1. AlGaO3 (100) (P2_1/m), slab: large: the study of adsorption in HSE06 (starting from r2SCAN's structures) adsorption energy of F by HSE06 2.92 eV
2. Al2InScO6 (100) (P2_1/m): the study of adsorption in HSE06 (starting from r2SCAN's structures) adsorption energy of F by HSE06 2.78 eV
3. Hf2MgCaO6 (0001) (R-3): the study of adsorption in HSE06 (starting from r2SCAN's structures) adsorption energy of F by HSE06 2.10 eV